{"formula": "gaseous CuH(acac)", "case": "name: (acetylacetonato)hydridocopper", "xc": "binary-encounter-Bethe (BEB) theory on Hartree-Fock orbitals with an ωB97M-V threshold", "remark": "not checked against measurements; Hartree-Fock's electronic state may differ from DFT's", "total electron-impact ionization cross section at 70 eV [Å²]": 15.7, "total electron-impact ionization cross section at 100 eV [Å²]": 15.9, "total electron-impact ionization cross section at 200 eV [Å²]": 13.5, "total electron-impact ionization cross section at 500 eV [Å²]": 8.52, "total electron-impact ionization cross section at 1000 eV [Å²]": 5.35}
{"formula": "gaseous BFI", "case": "name: fluoroiodoboron", "xc": "binary-encounter-Bethe (BEB) theory on Hartree-Fock orbitals with an ωB97M-V threshold", "remark": "not checked against measurements", "total electron-impact ionization cross section at 70 eV [Å²]": 7.60, "total electron-impact ionization cross section at 100 eV [Å²]": 7.20, "total electron-impact ionization cross section at 200 eV [Å²]": 5.55, "total electron-impact ionization cross section at 500 eV [Å²]": 3.22, "total electron-impact ionization cross section at 1000 eV [Å²]": 1.95}
{"formula": "gaseous GeBr2", "case": "name: dibromogermylene", "xc": "binary-encounter-Bethe (BEB) theory on Hartree-Fock orbitals with an ωB97M-V threshold", "remark": "not checked against measurements", "total electron-impact ionization cross section at 70 eV [Å²]": 11.4, "total electron-impact ionization cross section at 100 eV [Å²]": 10.5, "total electron-impact ionization cross section at 200 eV [Å²]": 7.73, "total electron-impact ionization cross section at 500 eV [Å²]": 4.27, "total electron-impact ionization cross section at 1000 eV [Å²]": 2.52}
{"formula": "gaseous Mo(CO)5(N2)", "case": "name: pentacarbonyl(dinitrogen)molybdenum", "xc": "binary-encounter-Bethe (BEB) theory on Hartree-Fock orbitals with an ωB97M-V threshold", "remark": "not checked against measurements; its ionization threshold is unsure; Hartree-Fock's electronic state may differ from DFT's", "total electron-impact ionization cross section at 70 eV [Å²]": 20.0, "total electron-impact ionization cross section at 100 eV [Å²]": 20.4, "total electron-impact ionization cross section at 200 eV [Å²]": 17.4, "total electron-impact ionization cross section at 500 eV [Å²]": 10.8, "total electron-impact ionization cross section at 1000 eV [Å²]": 6.71}